Calculations on CaAg [Cmcm] with DFT (r2SCAN) yield a spin polarization of the current (negative for minority spin) of 0.0 %.